First-principles data

Nd in place of Al at the 180° domain wall on (10-10) in wurtzite AlN, the zigzag inversion boundary IDB*, charge 0, one defect per 93 Å² of wall by r²SCAN+rVV10 -> d_min(Nd) at the lowest-energy domain-wall site 2.22 angstrom, Bader charge of Nd at its most stable site at the domain wall 1.84 e, shortest bond length of Nd in the energetically favored domain 2.22 angstrom, AIM charge of Nd (Bader partitioning) in the domain of lowest energy 1.83 e